[DD-PBE0] an O vacancy in amorphous In-Ga-Zn oxide (In:Ga:Zn = 2:3:1), 174-atom sample no. 4 (remark: a learned potential made the glass; not checked against measurements; corrected for the glass's own relaxation): long-range migration barrier from the lowest-energy site, charge state +2 = 1.25 eV
[hybrid DFT (HSE06)] a-In-Ga-O (In:Ga = 3:1) containing an H_i defect, 180-atom sample no. 8 (remark: a learned potential made the glass; the activation energy is too high, to judge by measurements): long-range migration barrier from the lowest-energy site, charge state +1 = 1.48 eV
[DD-PBE0] interstitial H in amorphous InGaZnO4, 168-atom sample no. 6 (remark: a learned potential made the glass; the activation energy is too high, to judge by measurements): long-range migration barrier from the lowest-energy site, charge state +1 = 1.39 eV
[HISS] an O vacancy in amorphous In-Ga-Zn oxide (In:Ga:Zn = 1:1:4), mean over samples (remark: a learned potential made the glass; not checked against measurements): long-range migration barrier from the lowest-energy site, charge state +2 = 1.79 eV
[HSE06 (relaxed in HSE06)] oxygen vacancy in amorphous In–Ga–Zn–O (In:Ga:Zn = 4:2:3), 168-atom sample no. 6 (remark: a learned potential made the glass; not checked against measurements; corrected for the glass's own relaxation): long-range migration barrier from the lowest-energy site, charge state +2 = 1.25 eV
[hybrid DFT (HSE06)] an O vacancy in amorphous In-Ga-Zn oxide (In:Ga:Zn = 2:1:2), 161-atom sample no. 4 (remark: a learned potential made the glass; not checked against measurements; corrected for the glass's own relaxation): long-range migration barrier from the lowest-energy site, charge state +2 = 1.44 eV
[DD-PBE0] oxygen vacancy (V_O) in amorphous gallium zinc oxide with Ga:Zn = 1:5, 150-atom sample no. 7 (remark: a learned potential made the glass; not checked against measurements; corrected for the glass's own relaxation): long-range migration barrier from the lowest-energy site, charge state +2 = 1.49 eV
[hybrid DFT (HSE06)] a-In-Zn-O (In:Zn = 1:3) containing an H_i defect, 153-atom sample no. 2 (remark: a learned potential made the glass; the activation energy is too high, to judge by measurements): long-range migration barrier from the lowest-energy site, charge state +1 = 1.53 eV